Crystal, Symmetry, System, Theory, Lattice parameter a [angstrom], b [angstrom], c-axis length [angstrom], ρ_calc [g cm⁻³], Average nearest-neighbor distance [angstrom], Minimum first-shell coordination distance d_min of Ni [angstrom]
PtNi3GeSi3, Pm, under uniaxial strain of -1% in the [100] direction, DFT (r2SCAN), 5.218, 3.454, 5.782, 8.413, 2.303, 2.234